Calculated properties

| Crystal | Case | Method | Remark | Result |
|---|---|---|---|---|
| NH2/NH-terminated a-Si3N4 (4.3 NH2 nm⁻², 4.3 NH nm⁻²) | etch step (*N)2SiF2 + HF(g) + NH3(g) → (*N)SiF3 + *NH + NH3(g) (HF breaking the Si-N back bond, with NH3 as the proton's relay; once the site has reacted with 1 HF), central Si with r(Si–F) = 1.59, 1.61 Å and r(Si–N) = 1.73, 1.75 Å before reaction, scissile bond 1.75 Å, A_cell = 1.16 nm² | r2SCAN+rVV10 | one patch of a glass that a learned potential made; one site of one small amorphous model; the surface is metastable, as it has a lower form | change in zero-point energy from the adsorbed reactant to the transition state 0.09 eV; ZPE(TS) − ZPE(separated reactants) 0.24 eV; zero-point vibrational energy (ZPVE) correction to the coadsorption energy of the two unreacted molecules 0.16 eV |
| Si(100) 2×1 with both atoms of every dimer bearing one H | etch step H2O2(g) → H2O (near the surface, with no covalent bond to it) + O (on its neighbour Ge and a further Si), with the surface's Ge-Si parted (the first reaction of H2O2 near the Si-Ge back bond of (*Ge)(*Si)(*SiH)SiH; Ge in place of one of the site's Si neighbours), cell area 1.18 nm² | r2SCAN+rVV10 | - | ZPVE correction to the activation barrier from the adsorbed state -0.05 eV; zero-point correction to the apparent activation barrier, measured from the separated reactants -0.02 eV; ΔZPE_ads (before reaction) 0.03 eV; reaction ZPE change, ΔZPE_rxn (product minus separated reactants) 0.04 eV |
| Ge(001)-(2×1) with all other surface sites capped by Cl | reaction SiH3CH3(g) → SiH2CH3* + H* (dissociative adsorption) at the two atoms of one dimer (bare Ge and bare Ge), surface supercell of 2.56 nm² | r2SCAN+rVV10 | - | difference in zero-point energy between the transition state and the adsorbed state -0.06 eV; ΔZPE of the transition state relative to the separated reactants -0.01 eV; zero-point vibrational energy (ZPVE) correction to the adsorption energy of the reactant before it reacts 0.04 eV; difference in zero-point energy between the product and the separated reactants (product minus reactants) 0.05 eV |
| α-cristobalite SiO2(101) with 4.9 single silanols per nm² | reaction O-SiH2(NEt2)* + H2O → O-SiH2(OH)* + HNEt2 (co-reactant's ligand exchange; following O-H* + SiH2(NEt2)2 → O-SiH2(NEt2)* + HNEt2; the grafted Si is bonded to one O of the surface), 1.63 nm² cell | r2SCAN+rVV10 | the saddle covers only part of the step | difference in zero-point energy between the transition state and the adsorbed state -0.01 eV; ΔZPE of the transition state relative to the separated reactants 0.12 eV |
| otherwise clean AlN(11-20) | reaction NH2* → NH* + H* (decomposition of an adsorbed fragment; the group's H moves to a surface N atom that is three or more bonds from its site, and its N atom bonds to a surface Al atom that is two bonds from its site) at two bonded surface atoms (Al-NH2 and N-H), simulation cell of area 1.07 nm² | r2SCAN+rVV10 | - | zero-point correction to the activation barrier -0.12 eV; zero-point correction to the reaction energy 0.00 eV |
| clean Si(001)-2×1 | reaction AsH3(g) → AsH2* + H* (dissociative adsorption; AsH2 goes to the Si atom and H to the C atom) at the two atoms of one dimer (bare Si and bare C), 2.36 nm² cell | r2SCAN+rVV10 | - | difference in zero-point energy between the transition state and the adsorbed state -0.08 eV; ΔZPE of the transition state relative to the separated reactants -0.01 eV; zero-point vibrational energy (ZPVE) correction to the adsorption energy of the reactant before it reacts 0.07 eV; difference in zero-point energy between the product and the separated reactants (product minus reactants) 0.14 eV |
| hydroxylated wurtzite ZnO(0001), OH_br density = 5.6 nm⁻² (br = bridging) | reaction O-GaMe2* + H2O → O-GaMe(OH)* + CH4 (co-reactant's ligand exchange; following O-H* + GaMe3 → O-GaMe2* + CH4; the grafted Ga is bonded to one O and one OH of the surface), surface supercell of 1.08 nm² | r2SCAN+rVV10 | the polar slab has an unscreened field | difference in zero-point energy between the transition state and the adsorbed state -0.08 eV; ΔZPE of the transition state relative to the separated reactants 0.05 eV; zero-point vibrational energy (ZPVE) correction to the adsorption energy of the reactant before it reacts 0.13 eV; zero-point vibrational contribution to the energy of reaction, from isolated reactants to isolated products 0.10 eV |
| otherwise clean GaN(10-10) surface | reaction CH3* → CH2* + H* (decomposition of an adsorbed fragment; the group's H moves to a surface N atom that is three or more bonds from its site, and its C atom bonds to a surface Ga atom that is two bonds from its site) at two bonded surface atoms (Ga-CH3 and N-H), surface supercell of 1.32 nm² | r2SCAN+rVV10 | - | ZPVE correction to the activation barrier -0.14 eV; ΔE_ZPE of the reaction 0.02 eV |
| H-passivated Si(001)-(2×1) with one P atom immediately below the reaction site | reaction H* + H* → H2(g) (recombinative desorption) at the two atoms of one dimer (Si-H and Si-H), surface supercell of 2.36 nm² | r2SCAN+rVV10 | - | ZPVE correction to the activation barrier -0.17 eV; ZPE contribution to the reaction energy, taken to the separated products -0.16 eV |
| clean InN(0001)-2×2 with In adatoms | reaction SiH4(g) → SiH3* + H* (dissociative adsorption; SiH3 goes to the In adatom and H to the In rest atom) at an adatom and the nearest rest atom (bare In and bare In), 1.30 nm² cell | r2SCAN+rVV10 | other bonds change too | difference in zero-point energy between the transition state and the adsorbed state -0.07 eV; ΔZPE of the transition state relative to the separated reactants -0.05 eV; difference in zero-point energy between the product and the separated reactants (product minus reactants) -0.04 eV |
| Si0.5Ge0.5(100)-(2×1), with one H on each dimer atom | reaction Si-H* + WF6 → Si-WF5* + HF (ligand exchange on a hydrogen-ended surface), 1.22 nm² cell | r2SCAN+rVV10 | one random arrangement of the alloy | difference in zero-point energy between the transition state and the adsorbed state -0.06 eV; ΔZPE of the transition state relative to the separated reactants -0.05 eV; zero-point vibrational energy (ZPVE) correction to the adsorption energy of the reactant before it reacts 0.01 eV; zero-point vibrational contribution to the energy of reaction, from isolated reactants to isolated products -0.01 eV |
| ZnF2(110) | ligand transfer F* + TiCl4 → Cl* + TiFCl3, which hands Cl to a top Zn atom (originally bonded to 5 F), cell area 1.65 nm² | r2SCAN+rVV10 | the saddle may be that of another motion | zero-point correction to the activation barrier (from an intermediate) -0.01 eV; zero-point correction to the apparent activation barrier, measured from the separated reactants -0.01 eV |